DFT results

We ran ωB97X-D3(BJ) on the reactant complex of the gas-phase ligand exchange SnCl2 + SiH3N(CH3)2 → Sn(N(CH3)2)Cl + SiH3Cl (spin singlet) and found that its d(Si–Cl) for the bond formed by the reaction is 3.27 Å and its Mayer bond order of the Si–Cl bond formed in the reaction is 0.07.

When the intermediate in the aqueous cleavage of the Si-Cl bond of Si(SiH3)3-Cl (a cluster model of silicon after a halogen's etch) by HF2⁻ (6 further explicit waters, etchant at 1 mol/L, associative path; at this point: adduct) is calculated with B3LYP-D4/C-PCM, the silicon–chlorine separation along the bond to the leaving group is 2.591 Å, the interatomic distance between Si and F in the new bond is 1.783 Å and the angle between the newly formed bond and the leaving-group bond is 180 °.

When the saddle point for the gas-phase WH3Cl2 + SiH4 → WH4Cl + SiH3Cl ligand-exchange reaction (on the doublet surface) is calculated with ωB97X-D3(BJ), the forming Si–Cl bond length is 2.15 Å and the forming-bond Si-Cl Mayer BO is 0.85.

We ran ωB97X-D3(BJ) on the protonolysis reaction SiH2Cl2(g) + HBr(g) → SiH2BrCl(g) + HCl(g) and found that its length of the reacting Si–Cl bond in the first reactant is 2.04 Å, its Mayer bond order of the reacting Si-Cl bond in the first reactant is 1.18, its Hirshfeld charge of Si in the first reactant is 0.35 e, its H–Br bond length (reacting bond, second reactant) is 1.42 Å and its MBO of the reacting H–Br bond in reactant 2 is 0.99.

When the reactant-complex minimum on the gas-phase potential energy surface for the silylation MoCl4 + Si2Cl6 → Mo(SiCl3)Cl3 + SiCl4 (spin multiplicity 3) is calculated with ωB97X-D3(BJ), the d(Si–Cl) for the bond formed by the reaction is 3.89 Å and the Mayer bond order of the Si–Cl bond formed in the reaction is 0.00.